DFT results

| crystal | space group | system | experiment | method | remark | result |
|---|---|---|---|---|---|---|
| GeSb2SeTe3 | - | V_Se⁰ defect in a sheet, pure-element reservoirs, 28-atom supercell | - | PET-MAD-S 1.6 (machine-learned potential) | - | formation energy E_f 1.47 eV |
| BN | P-6m2 | sheet, 1 layer | BN (cubic, F-43m): electron affinity -0.3 eV | LDA | - | E_vac − E_CBM 1.62 eV |
| monoclinic ZnPS3 | C2/m, No. 12 | Bi_S defect (site 1 of 2), on 1 of 18 sublattice sites | - | HSEsol | doubtful | total spin magnetic moment of the cell 0.000 μ_B; maximum local spin moment 0.000 μ_B |
| zinc cobalt bromide ZnCoBr4 | - | two-dimensional crystal | - | MS2 | - | IP 6.64 eV |
| Cr | - | (001) film, about 10 Å thick, with Co for the outermost Cr | - | PBE | - | D(E) averaged from about 0.2 eV below to about 0.2 eV above EF 0.956 states/eV per atom; spin polarization P close to the Fermi level 12.78 %; maximum local spin moment 1.148 μ_B |
| InGa2AlP4 | Amm2 | - | - | r2SCAN | - | lattice parameter along the a axis 3.930 angstrom; cell length b 7.861 angstrom; length of lattice vector c 11.15 angstrom |
| orthorhombic tungsten titanium oxide WTi3O8 | Cmmm, No. 65 | V_O⁰ defect (site 2 of 3), pure-element reservoirs, 24-atom supercell | - | PBEsol | - | formation energy E_f 5.55 eV |
| GeSc2Se2Te2 | Imm2 | (100) surface, 8.3 Å film | - | LDA | - | IP 4.67 eV |
| hexagonal intermetallic Na2MgSn(10-10) | P6_3/mmc, No. 194 | 4.3 Å thick film | - | PBEsol | - | E_vac − E_CBM 2.58 eV |
| α-Si3N4 | - | Ga_Si defect (site 2 of 2), on 1 of 12 sublattice sites | - | LDA | doubtful | total spin magnetic moment of the cell 0.436 μ_B; maximum local spin moment 0.091 μ_B |
| cubic Co | Fd-3m, No. 227 | Ag_Co defect (16-fold site), on 1 of 24 sublattice sites | - | PBEsol | - | ΔE_sub 0.68 eV |
| tetragonal intermetallic Al3In(1 0 0) | I4/mmm, No. 139 | 4.2 Å thick film | - | LDA | - | work function Φ 4.50 eV |